Computed values

CaGe4O9 in P321 | HSE06 hybrid DFT | computed least direct gap 5.19 eV | computed band gap with spin-orbit coupling 5.11 eV
tetragonal Sr$_{3}$In$_{2}$O$_{6}$ in I4/mmm, #139 | HSE06 hybrid DFT | computed least direct gap 3.15 eV
monoclinic Pb$_{2}$Mg(BO$_{3}$)$_{2}$ in C2/m, #12 | r2SCAN meta-GGA | computed least direct gap 3.48 eV
orthorhombic Lu$_{2}$ZrO$_{5}$ in Pnma, #62 | HSE06 hybrid DFT | computed least direct gap 4.72 eV | computed band gap with spin-orbit coupling 4.70 eV
cubic La$_{3}$Cu$_{3}$Bi$_{4}$ in I$\bar{4}$3d, #220 | HSE06 hybrid DFT | computed least direct gap 0.59 eV | computed band gap with spin-orbit coupling 0.25 eV
CaThN2 in R-3m | HSE06 hybrid DFT | computed least direct gap 2.24 eV
monoclinic Ba$_{4}$Ga$_{2}$O$_{7}$ in P2$_{1}$/c, #14 | HSE06 hybrid DFT | computed least direct gap 5.07 eV
Cu2HfTe3 in C2/m | r2SCAN+rVV10 | computed least direct gap 0.35 eV
BaSrPb2O6 in Pmc21 | HSE06 hybrid DFT | computed least direct gap 1.14 eV | computed band gap with spin-orbit coupling 1.12 eV
Sr3Al2O6 in P21/c | HSE06 hybrid DFT | computed least direct gap 4.65 eV; vs experimental value: Sr3Al2O6 (Pa-3): band gap 6.3 eV
ScP3O9 in P-1 | HSE06 hybrid DFT | computed least direct gap 7.55 eV
orthorhombic CsErCdTe$_{3}$ in Cmcm, #63 | HSE06 hybrid DFT (remark: 4f levels left out) | computed least direct gap 2.27 eV